Simulation summary

With r²SCAN+rVV10, we obtain for thiophene adsorbed on bare RuO2(110) (0.85 intact molecules per nm²) (remark: the slab's magnetism is unchecked; the slab's magnetism is probably much exaggerated) a shortest bond from adsorbate S to surface Ru of 2.46 Å, a shortest bond from adsorbate C to surface Ru of 2.28 Å, a shortest bond from adsorbate C to surface O of 1.37 Å, a largest change in C-C bond length on adsorption of 0.242 Å, a largest change in S-C bond length on adsorption of 0.229 Å and a largest change in C-H bond length on adsorption of 0.017 Å.